Simulation summary

The Zr(Ti) defect (site 2 of 3) in Ti3WAl8 (Amm2) (on 1 of 9 sublattice sites) was studied in GGA-PBEsol, where its energy of substitution equals -0.12 eV.
Within GGA-PBE, Ca substituting for Sc in YSc2InN4 (I4/mmm) (1 in 8) is found to have an energy of substitution of 2.42 eV.
The I(Te) defect (site 2 of 2) in ordered GeTe0.5Se0.5 (R3m) (on 1 of 8 sublattice sites) was studied in RPBE (remark: doubtful: it includes the strain energy of another functional's geometry), where its energy of substitution equals 0.77 eV.
Within GGA-PBE, the Ag(Pd) defect (site 2 of 3) in SrZrPd4Ga4 (Cmm2) (on 1 of 12 sublattice sites) is found to have an energy of substitution of 1.05 eV.
Within GGA-PBE, Se substituting for P in Ga4PN3 (P-43m) (1 in 4) (remark: doubtful: it includes the strain energy of another functional's geometry) is found to have an energy of substitution of -0.01 eV.
Within GGA-PBE, the Lu(Ba) defect in ordered Ba0.5Sr0.5Bi3 (P4/mmm) (on 1 of 4 sublattice sites) (remark: doubtful: it includes the strain energy of another functional's geometry) is found to have an energy of substitution of 1.29 eV.
Within LAK, the Sb(Te) defect in SnGeSTe (R3m) (on 1 of 7 sublattice sites) (remark: doubtful: it includes the strain energy of another functional's geometry) is found to have an energy of substitution of 0.53 eV.
Mo substituting for Ti in Ti2CGe MAX phase (P63/mmc) (1 in 16) was studied in r²SCAN (remark: doubtful: it includes the strain energy of another functional's geometry), where its energy of substitution equals 1.30 eV.
The Se(Br) defect in Mg3F2Br4 (I4/mmm) (on 1 of 16 sublattice sites) was studied in r²SCAN (remark: doubtful: it includes the strain energy of another functional's geometry), where its energy of substitution equals 2.24 eV.
Co substituting for Ni in YNi2 (Fd-3m) (1 in 16) was studied in PET-OMat-S (machine-learned potential), where its energy of substitution equals 0.42 eV.
Within MACE-MPA-0 (machine-learned potential), the Si(In) defect in ordered Sc0.75In0.25N (P4/mmm) (on 1 of 4 sublattice sites) is found to have an energy of substitution of -1.26 eV.
Within MACE-MPA-0 (machine-learned potential), In substituting for Cd in CdSnSb2 (R3m) (1 in 7) is found to have an energy of substitution of -0.07 eV.
The Al(Ge) defect (site 2 of 2) in Pt2Ge (P31m) (on 1 of 9 sublattice sites) was studied in PET-OMat-S (machine-learned potential), where its energy of substitution equals -1.37 eV.
P substituting for Te (site 3 of 9) in Bi2Sb4Te9 (P1) (1 in 18) was studied in r2SCAN+rVV10 (remark: doubtful: it includes the strain energy of another functional's geometry), where its energy of substitution equals 1.19 eV.
The Sb(Sn) defect (site 1 of 2) in ordered Sn0.2Si0.3Ge0.5 (Cm) (on 1 of 6 sublattice sites) was studied in rev-vdW-DF2 (remark: doubtful: it includes the strain energy of another functional's geometry), where its energy of substitution equals 0.29 eV.
Se substituting for Sb (site 3 of 6) in InAlSb2 (P3m1) (1 in 18) was studied in DFT-LDA (remark: doubtful: it includes the strain energy of another functional's geometry), where its energy of substitution equals -0.18 eV.
Within GGA-PBE, the P(C) defect (site 1 of 6) in TaSiC2 (P3m1) (on 1 of 24 sublattice sites) is found to have an energy of substitution of 0.37 eV.
Within r2SCAN+D3(BJ)-ATM, the In(Ge) defect in Th2SiGeO8 (I-4m2) (on 1 of 4 sublattice sites) (remark: doubtful: it includes the strain energy of another functional's geometry) is found to have an energy of substitution of 3.69 eV.
Within PET-OMat-S (machine-learned potential), the Ge(Ga) defect in InGaAl2N4 (P-42m) (doped at 1 in 4, biaxially strained by +1% in the (001) plane) is found to have an energy of substitution of 1.07 eV.
P substituting for Se (site 1 of 3) in SnPtSSe3 (P3m1) (1 in 12) was studied in optB88-vdW (remark: doubtful: it includes the strain energy of another functional's geometry), where its energy of substitution equals 0.52 eV.
Within GGA-PBE, the O(N) defect in Ti2NCl (P-6m2) (on 1 of 9 sublattice sites) is found to have an energy of substitution of -1.67 eV.
Within GGA-PBE, Ge substituting for Al in Mg2AlNbO6 (R3) (1 in 4) (remark: doubtful: it includes the strain energy of another functional's geometry) is found to have an energy of substitution of 5.20 eV.
Al substituting for Zr in ZrNbS3Te (P3m1) (1 in 4) was studied in rev-vdW-DF2 (remark: doubtful: it includes the strain energy of another functional's geometry), where its energy of substitution equals 0.93 eV.
The Bi(Zn) defect in ZnSiN2 (R3m) (on 1 of 7 sublattice sites) was studied in rVV10 (remark: doubtful: it includes the strain energy of another functional's geometry), where its energy of substitution equals 4.17 eV.
Within r2SCAN+rVV10, the Sn(In) defect in InGa3Se2S2 (P3m1) (on 1 of 4 sublattice sites) (remark: doubtful: it includes the strain energy of another functional's geometry) is found to have an energy of substitution of 1.71 eV.
Within GGA-PBEsol, the Ag(Ni) defect in NiTi2 (Fm-3m) (on 1 of 8 sublattice sites) is found to have an energy of substitution of 1.72 eV.
Within r²SCAN, Zn substituting for Fe in VFe2Al (Fm-3m) (1 in 16) is found to have an energy of substitution of 1.08 eV.
The In(Sn) defect in PbSnSSe (R3m) (on 1 of 7 sublattice sites) was studied in BLYP (remark: doubtful: it includes the strain energy of another functional's geometry), where its energy of substitution equals 0.28 eV.
The Zr(Ti) defect in TiAl (P-6m2) (on 1 of 18 sublattice sites) was studied in GGA-PBE (remark: doubtful: it includes the strain energy of another functional's geometry), where its energy of substitution equals 0.11 eV.
Within GGA-PBE, the Ta(W) defect in ordered W0.5Mo0.5O3 (P4mm) (on 1 of 4 sublattice sites) is found to have an energy of substitution of -0.64 eV.
Si substituting for Ga in InGaAl2O6 (R3) (1 in 4) was studied in PET-OMat-S (machine-learned potential), where its energy of substitution equals -0.80 eV.
Within r2SCAN+rVV10, the Ge(Si) defect (next to 4 Co) in Co2NiSi6 (P-3m1) (on 1 of 24 sublattice sites) (remark: doubtful: it includes the strain energy of another functional's geometry) is found to have an energy of substitution of 0.78 eV.